Computed values

We ran r2SCAN on r2SCAN+rVV10 geometries on a surface Zn atom (bonded to 3 O, and to N of the adsorbate; 1.3 Å below the adsorbate-free surface's top heavy atom) beside reacted trisilylamine (split into H8NSi3 (on O and Zn) and H (on Zn)) on hydroxylated wurtzite ZnO(0001), with 5.6 bridging OH per nm² (coverage 0.92 per nm²) (remark: the slab has an unscreened polarization field; other products may be lower) and found that its Zn Bader charge (ground state) is 1.25 e and its Bader charge on Zn in the core-hole state, including the charge of the hole is 1.83 e.